Fe2Pd8Ni [C2/m, #12] by MACE-MPA-0 (machine-learned potential) -> lowest optical phonon at the zone centre (negative if imaginary) 79.74 cm⁻¹
Y4AuCd [P4/mmm, #123] by r²SCAN -> lowest optical phonon at the zone centre (negative if imaginary) 50.08 cm⁻¹